DFT results

Compound; Symmetry; Theory; Mean distance from the Ta site to its 7 nearest neighbours [Å]
monoclinic PtS₄Se₂Ta₂; No. 12; r2SCAN+D3(BJ); 2.536